DFT results

According to r2SCAN, ordered Mg0.25Zn0.75S in P-43m has an a of 5.458 Å, a crystallographic density Dx of 3.561 g/cm^3 and an average nearest-neighbor distance of 2.354 Å.